Computed values

r²SCAN gives an O atom (bonded to 1 In, 1 Ga and 2 Zn; to 1 In, 1 Ga and 1 Zn without the defect; 2.81 Å from the defect) at interstitial H (charge -1; as a hydroxyl; nearest metals Ga at 2.4 Å, Zn at 2.6 Å, Ga at 2.6 Å, In at 2.7 Å and In at 2.9 Å) in non-crystalline InGaZnO$_4$ formed by cooling at 3 kelvin per picosecond (remark: not checked against measurements; a learned potential made the glass; metals trap two of the electrons, and in HSE06 such forms are almost never as stable as charge +1; includes a lasting rearrangement of the glass; without the cell's charged background, about 0.2 eV higher per unit of positive charge; with the core hole its sign may differ) an initial-state O 1s binding-energy shift (relative to its element's mean in the defect-free film) of -0.16 eV and an initial-state O 1s binding-energy shift (relative to the same atom without the defect) of 0.20 eV.
r2SCAN+rVV10 gives a free-standing (100) film of 5 cation layers cut from non-polar orthorhombic (Pbcn) HfO2 (indexed on a 4.9 × 5.7 × 5.2 Å cell, bare) (remark: the same calculation in HSE06 missed its lab check; the k-mesh can miss a band edge) an ionisation energy (from the bulk band edge, mean of both faces) of 8.15 eV.
ωB97M-V//ωB97X-D3(BJ) gives the gas-phase unimolecular decomposition of the FeF$_2$(CO)$_2$ cation to the FeF$_2$(CO) cation and neutral CO (remark: not checked against measurements; a ground state's spin is unsure) a dissociation energy at 0 K of 1.16 eV.
rev-vdW-DF2 gives Mg-doped stepped Ir(211) (one dopant atom on the Ir site 4.6 Å below the surface) a height of Mg above the clean surface's top atoms of -4.59 Å, a displacement of Mg from the lattice site of 0.01 Å, a distance from Mg to the nearest Ir of 2.72 Å, a Bader charge of Mg of 1.55 e and a largest displacement of a host atom of 0.03 Å.